DFT results

Compound & Case & Theory & Remark & Shortest bond length Si-Ni [Å] & Longest bond length Si-Ni [Å] & Bond length Si-Si [Å] & Bond length Si-Si (to the adsorbate) [Å] \\
\hline
NiSi(010) (clean surface, Pnma indexing, b = shortest axis) & surface Si atom (bonded to 4 Ni and Si, and to Si of the adsorbate; 0.2 Å above the adsorbate-free surface's top heavy atom; one of 2 alike) beside reacted SiF2 (split into FSi (on Ni and Si) and F (on Si)), surface coverage 0.89 nm⁻² & r2SCAN+rVV10 & the thin slab distorts; the surface is metastable, as it has a lower form; other products may be lower & 2.27 & 2.48 & 2.55 & 2.38 \\